DFT results

* splitting of the Si–N linkage of Si(OSiH3)2(OH)-NHSiH3 (a molecular model of silicon oxynitride) by the OH⁻ anion in aqueous media, associative pathway, 3 additional explicit waters, etchant concentration 1 mol/L: ωB97M-V/C-PCM//B3LYP-D4 (remark: this method missed its lab check; in ωB97M-V/SMD it lies below a neighboring minimum, so is no barrier from that side) Gibbs energy of the third transition state relative to the separated reactants (Si-N breaks and H transfer, 25 °C) 21.5 kJ/mol
* Si-Si scission by HF(aq) (Si model cluster: Si(SiH3)F2-SiH3), associative pathway, 6 additional explicit waters, etchant concentration 1 mol/L: r2SCAN-D4/SMD//B3LYP-D4 (remark: this method missed its lab check; in ωB97M-V/SMD it lies below a neighboring minimum, so is no barrier from that side) Gibbs energy of the third transition state relative to the separated reactants (2 H transfers, 25 °C) 56.0 kJ/mol
* aqueous cleavage of the Ga-O bond of Ga(OH)2(H2O)-OZn(OH)(H2O)2 (a cluster model of an oxide of In, Ga, Zn or Sn, such as IGZO or ITO) by oxalic acid, plus 3 explicit H2O, etchant conc. 1 M, route beginning with attachment of the incoming group to the metal: r2SCAN-D4/SMD//B3LYP-D4 (remark: this method missed its lab check; in ωB97M-V/SMD it lies below a neighboring minimum, so is no barrier from that side; includes the metal's uptake of water; the metal may hold too few waters; forms with a further bridge, which can be much lower, were left out) Gibbs energy of the third transition state relative to the separated reactants (H transfer, 25 °C) -55.9 kJ/mol
* Si–O bond-breaking reaction of the SiO2 model cluster Si(OSiH3)2(OH)-OSiH3 with HF and HCl in water, associative mechanism, 3 additional explicit waters, preformed etchant complex at 1 mol/L: PBE0-D3(BJ)/SMD//B3LYP-D4 (remark: this method missed its lab check; in ωB97M-V/SMD it lies below a neighboring minimum, so is no barrier from that side; a structure keeps a stray imaginary mode) Gibbs energy of the third transition state relative to the separated reactants (H transfer, 25 °C) 47.1 kJ/mol
* breaking of the Si-N bond by HF2⁻(aq) in SiN_x modeled as the cluster SiF3-NHSiH3, no further explicit waters, etchant at 1 mol/L, associative path: ωB97M-V/C-PCM//B3LYP-D4 (remark: this method missed its lab check; no saddle was found, so a constrained structure stands in for it; with so few waters the separated reactants lie too high, so the etchant seems too reactive) Gibbs energy of the third transition state relative to the separated reactants (Si-N breaks, 25 °C) -69.1 kJ/mol
* the aqueous cleavage of the Si-Ge bond of Si(OSiH3)2(GeH3)-GeH3 (a cluster model of SiGe under its native oxide) by HF, 3 further explicit waters, etchant at 1 mol/L, associative path: LC-ωPBE-D3(BJ)/SMD//B3LYP-D4 (remark: this method missed its lab check; in ωB97M-V/SMD it lies below a neighboring minimum, so is no barrier from that side) Gibbs energy of the third transition state relative to the separated reactants (H transfer, 25 °C) 42.9 kJ/mol
* the aqueous cleavage of the Si-O bond of Si(OH)3-OSi(OH)3 (a cluster model of SiO2) by H2SO4, 3 further explicit waters, etchant at 1 mol/L, its parts already together, associative path: PBE0-D3(BJ)/SMD//B3LYP-D4 (remark: this method missed its lab check; in ωB97M-V/SMD it lies below a neighboring minimum, so is no barrier from that side) Gibbs energy of the third transition state relative to the separated reactants (Si-O breaks, 25 °C) 58.3 kJ/mol
* Si–Si bond scission by OH⁻ in water for the silicon model cluster SiH2(SiH3)–SiH3, associative pathway, 3 additional explicit waters, etchant concentration 1 mol/L: ωB97M-V/SMD//B3LYP-D4 (remark: this method missed its lab check; in ωB97M-V/SMD it lies below a neighboring minimum, so is no barrier from that side) Gibbs energy of the third transition state relative to the separated reactants (H transfer, 25 °C) 34.3 kJ/mol
* HF2⁻-induced Si–O bond scission in Si(CH3)(OH)2–OH (low-k OSG cluster model) in aqueous solution, associative pathway, 3 additional explicit waters, etchant concentration 1 mol/L: DLPNO-CCSD(T)/CBS//B3LYP-D4 plus ωB97M-V/SMD solvation (remark: this method missed its lab check) Gibbs energy of the third transition state relative to the separated reactants (Si-O breaks, 25 °C) 41.7 kJ/mol, Gibbs energy of the product complex relative to the separated reactants (25 °C) 2.5 kJ/mol
* Ga–As bond cleavage in Ga(OH)2(H2O)-AsH2 (a cluster model of GaAs) by H3PO4 in aqueous solution, plus 2 explicit H2O, etchant conc. 1 M, route beginning with attachment of the incoming group to the metal: r2SCAN-D4/SMD//B3LYP-D4 (remark: this method missed its lab check; in ωB97M-V/SMD it lies below a neighboring minimum, so is no barrier from that side; includes the metal's uptake of water; the metal may hold too few waters) Gibbs energy of the third transition state relative to the separated reactants (Ga-As breaks, 25 °C) -14.4 kJ/mol
* aqueous cleavage of the Ge-O bond of GeF3-OSiH3 (a cluster model of SiGe's oxide) by H2O2 (keeping its O-O bond), associative pathway, 3 additional explicit waters, etchant concentration 1 mol/L: LC-ωPBE-D3(BJ)/SMD//B3LYP-D4 (remark: this method missed its lab check; in ωB97M-V/SMD it lies below a neighboring minimum, so is no barrier from that side) Gibbs energy of the third transition state relative to the separated reactants (H transfer, 25 °C) -13.1 kJ/mol
* aqueous cleavage of the Si-N bond of Si(SiH3)2(NH2)-NHSiH3 (a cluster model of silicon-rich nitride) by acid hydrolysis with H3O⁺, associative pathway, 3 additional explicit waters, etchant concentration 1 mol/L: ωB97M-V/SMD//B3LYP-D4 (remark: this method missed its lab check; no saddle was found, so a constrained structure stands in for it) Gibbs energy of the third transition state relative to the separated reactants (Si-N breaks, 25 °C) -15.8 kJ/mol
* aqueous Si(OH)3-CH(SiH3)2 + H3O⁺ acid hydrolysis reaction (Si–C cleavage, cluster model of SiC or SiCO), extra explicit H2O: 3, etchant: 1 mol/L, mechanism: dissociative: PBE0-D3(BJ)/SMD//B3LYP-D4 (remark: this method missed its lab check; no saddle was found, so a constrained structure stands in for it; probably too high, as the hydronium must stay beside the bond) Gibbs energy of the third transition state relative to the separated reactants (Si-O forms, 25 °C) 130.9 kJ/mol
* the aqueous oxidation of the Ge-Si bond of GeH2(SiH3)-SiH3 (a cluster model of SiGe) by H2O2 with F⁻, 3 further explicit waters, etchant at 1 mol/L, its parts already together, multistep oxidation: r2SCAN-D4/SMD//B3LYP-D4 (remark: this method missed its lab check; no saddle was found, so a constrained structure stands in for it) Gibbs energy of the third transition state relative to the separated reactants (Si-O forms, 25 °C) 64.6 kJ/mol
* H3O⁺-assisted cleavage of the Si–N bond of Si(NH2)(OH)2-NHSiH3 (a Si3N4 model cluster) by HF in water, associative mechanism, 3 additional explicit waters, preformed etchant complex at 1 mol/L: LC-ωPBE-D3(BJ)/SMD//B3LYP-D4 (remark: this method missed its lab check; no saddle was found, so a constrained structure stands in for it) Gibbs energy of the third transition state relative to the separated reactants (Si-N breaks, 25 °C) -48.4 kJ/mol
* aqueous cleavage of the Hf-N bond of Hf(NH2)3-NHHf(NH2)3 (a cluster model of a nitrogen-rich nitride of Hf) by H2O2 (keeping its O-O bond), plus 3 explicit H2O, etchant conc. 1 M, route beginning with attachment of the incoming group to the metal: ωB97M-V/C-PCM//B3LYP-D4 (remark: this method missed its lab check; in ωB97M-V/SMD it lies below a neighboring minimum, so is no barrier from that side; includes the metal's uptake of water; the metal may hold too few waters; forms with a further bridge, which can be much lower, were left out) Gibbs energy of the third transition state relative to the separated reactants (Hf-N breaks, 25 °C) -428.1 kJ/mol